According to RPBE, regular network In-O bond near the interface of a-InGaZnO₄ with an a-Al₂O₃ overlayer (3.3 Å into the amorphous InGaZnO4 from interface 2, total charge 0, reaction: In-O + HF → In-F + H-O) (remark: one path at one site in one model; not checked against measurements) has a final-state energy, E_FS, with the bare neutral site and HF in the gas phase as the energy zero of -0.02 eV.